| crystal | space group | case | theory | result |
|---|---|---|---|---|
| RhAl | P3m1, No. 156 | - | GGA-PBEsol | mean density of states in a window of roughly ±0.2 eV centred on E_F 0.697 states/eV per atom; mean carrier speed at the Fermi energy 4.704 10⁵ m/s |
| AgMgAuSn | F-43m, No. 216 | at p = 3 GPa | GGA-PBEsol | mean density of states in a window of roughly ±0.2 eV centred on E_F 0.294 states/eV per atom; mean carrier speed at the Fermi energy 8.821 10⁵ m/s |
| SnBiF | P3m1, No. 156 | - | GGA-PBE | mean density of states in a window of roughly ±0.2 eV centred on E_F 0.533 states/eV per atom |
| CoNiAl2 | Cmmm, No. 65 | (001) in-plane biaxial strain of +1%, no out-of-plane cell relaxation | GGA-PBE | mean density of states in a window of roughly ±0.2 eV centred on E_F 0.657 states/eV per atom; strain-induced change in total energy 2.588 meV/atom; half-trace of the in-plane stress tensor (compression negative) 3.436 GPa |